First-principles data

zinc-blende GaP [F-43m], O on P's site, charge -1, Cs symmetry | r2SCAN | mean O–Ga distance over 2 neighbors of the defect O atom in a 64-site cell with one k-point: 1.921 Å | net spin magnetic moment: 0 μB